3C-SiC (F-43m), Fe on C's site, charge +2, 2 unpaired electrons, Fe relaxed off the site, like an interstitial beside a vacancy, no free-carrier scattering, 1e20 defects/cm³
functional: HSE06 (partly with r2SCAN force constants) + T-matrix and Boltzmann transport
remark: the same calculation in r2SCAN missed its lab check on dopants that give free carriers; leaves out scattering by the defect's spin or reorientation; from a small supercell, whose images affect the defect strongly
mean phonon-defect scattering rate from the mass change alone (2 THz): 0.18 ns⁻¹
mean phonon-defect scattering rate from the mass change alone (3 THz): 1.1 ns⁻¹
mean phonon-defect scattering rate from the mass change alone (4 THz): 4.6 ns⁻¹
mean phonon-defect scattering rate from the mass change alone (6 THz): 60 ns⁻¹
mean phonon-defect scattering rate from the mass change alone (8 THz): 120 ns⁻¹
mean phonon-defect scattering rate from the mass change alone (12 THz): 45 ns⁻¹